At the PBEsol level, MgHg2Zn3Te6 (magnesium mercury zinc telluride) in P3m1, #156 shows a V/N of 31.0 Å³/atom.
According to PBEsol, LaZnHfAs3 (lanthanum zinc hafnium arsenide) in P21/m, #11 has a V/N of 22.0 Å³/atom.
According to MACE-MPA-0 (machine-learned potential), PdPtGe in P63mc (+2.4% biaxial strain in the (0001) plane) has a V/N of 16.4 Å³/atom.
According to optPBE-vdW, the Np-Al compound NpAl3 in Pm-3m, #221 has a V/N of 19.4 Å³/atom.